DFT results

Within rev-vdW-DF2, the SiH3Cl/CoSi(100) adsorption system (Co/Si-terminated, precovered with 13.7 Si atoms nm⁻²) (surface cell area 1.17 nm²) is found to have a net Bader charge of the adsorbate of -0.06 e, a work function shift upon adsorption of 0.06 eV and a highest-frequency harmonic mode of the adsorbate of 2185 cm⁻¹.

a free-standing (001) film of 6 cation layers cut from monoclinic (P21/c) ZrO2 (2×1 cell, bare, doped with 2 Dy for Zr and 1 O vacancy per 54 Å² cell, dopants in the outermost cation layer) was studied in one-shot HSE06 on r²SCAN+rVV10 orbitals and geometries (remark: not checked against measurements; the k-mesh can miss a band edge; 4f levels left out), where its vacuum level on the side nearer the dopants minus the valence band edge energy equals 7.45 eV, its VBM depth below the far-side vacuum level equals 8.57 eV, its χ (dopant-side surface) equals 2.28 eV, its electron affinity Eea of the film face away from the dopants equals 3.40 eV and its calculated band gap Eg (counting any surface states) equals 5.17 eV.